Simulation summary

| Crystal | Symmetry | Case | Functional | Remark | Result |
|---|---|---|---|---|---|
| Fe5Ga | No. 12 | (100) surface, 3.4 Å thick film | PBEsol | - | density of states N(E) averaged over approximately E_F ± 0.2 eV 0.926 states/eV per atom; largest on-site spin moment 2.834 μ_B |
| HfZrAsP | P-3m1 | (11-20) surface, 7.4 Å film | HSE06 | - | density of states N(E) averaged over approximately E_F ± 0.2 eV 0.405 states/eV per atom |
| RaSnF6 | R-3 | - | PET-MAD-S 1.6+D3(BJ) (machine-learned potential) | - | incompressibility 46 GPa |
| FrCuO | No. 63 | (100) surface, 9.1 Å thick film | MS0 | doubtful: it includes the strain energy of another functional's geometry | surface energy σ 0.2 J m-2 |
| PtTe5 | - | (100)-oriented film, ~10 Å thick, outermost Te replaced by Se | HSE06 | - | calculated electronic band gap 0.0 eV |
| Ti3TaSn2 | P-3m1 | - | PBEsol | - | lowest zone-centre optic mode frequency (negative when imaginary) 96.75 cm^-1 |
| FeCoPt2 | No. 139 | - | HSE06 | - | calculated electronic band gap 0.0 eV |
| Ge5Si | No. 155 | neutral silicon self-interstitial, 48-site supercell, μ_Ge at the Ge-rich limit | PET-MAD-S 1.6 (machine-learned potential) | - | E_f 3.6 eV |
| InAl2BP4 | R3m | Sn substituting for Al (site 1 of 2), 1 in 8 | PET-OMat-S (machine-learned potential) | - | substitutional energy 1.6 eV |
| CoAl2TeO8 | No. 65 | - | PBEsol | - | polycrystalline longitudinal elastic wave velocity v_l 8.434 km s⁻¹; transverse elastic wave velocity in the polycrystal 4.825 km s⁻¹; θ_D^el 754.0 K |
| BaZn2InSn | No. 129 | - | PET-OMAD-S (machine-learned potential) | - | modulus of rigidity (Hill average) 14.88 GPa; E_VRH 40.35 GPa; elastic stiffness coefficient c11 76.68 GPa; elastic stiffness coefficient c12 24.25 GPa; elastic stiffness coefficient c13 35.41 GPa; elastic stiffness coefficient c33 77.34 GPa |
| Cs2MgH4 | No. 139 | neutral vacant hydrogen site (6-fold site), supercell of 63 atoms | vdW-DF2 | doubtful: a missing or small moment may come from starting with too little spin, or none | calculated widest band gap in the vicinity of the Fermi level 2.544 eV; calculated ε(lowest unoccupied) − ε(highest occupied) 0.000 eV |
| Co2AuSn4 | No. 166 | substitutional nickel on the cobalt site, 1 out of 8 | rMS-RPBEl | - | density of states N(E) averaged over approximately E_F ± 0.4 eV 0.514 states/eV per atom |
| Mo4ReS9Te | No. 8 | ultrathin sheet, 1-layer | HSE06+D3(BJ) | doubtful: this k-mesh is coarse for a metal | work function Φ 3.9 eV |
| Ta5Ga3 | - | (100)-oriented film, ≈10-Å-thick layer | PBEsol | - | density of states N(E) averaged over approximately E_F ± 0.2 eV 0.837 states/eV per atom |
| linzhiite (iron disilicide) | - | (001) surface, 15.3 Å thick film | TM | doubtful: it includes the strain energy of another functional's geometry | surface energy σ 2.4 J m-2 |